Calculated properties

Formula, Symmetry, Method, Result
SrPdTe, No. 187, rev-vdW-DF2, density of states within about 0.2 eV of the Fermi energy 0.182 states/eV per atom; average band velocity magnitude at EF 3.881 10⁵ m/s; G_VRH 21.98 GPa; Hill-averaged Young's modulus 58.37 GPa; elastic stiffness coefficient c11 109.7 GPa; elastic stiffness coefficient c12 74.86 GPa
MgCd2PbSSe3, Pm, HSE06, ρ 5.171 g/cm^3; mean distance to the closest neighbouring atom 2.583 Å; cell length a 7.232 Å; lattice parameter b 4.379 Å; c lattice constant 7.972 Å; angle between the a and c axes of the conventional cell 112.7 °
LaCo2Ag, No. 123, MACE-MPA-0 (machine-learned potential), "elastic stiffness coefficient c44 50.09 GPa; VRH Poisson's ratio 0.323; speed of sound (longitudinal, polycrystalline) 4.147 km s⁻¹; polycrystalline shear wave velocity 2.122 km s⁻¹; Debye temperature from elastic wave velocities 274.3 K"
In3AsSeS, No. 5, r²SCAN-L, mean atomic volume 23.6 Å^3/atom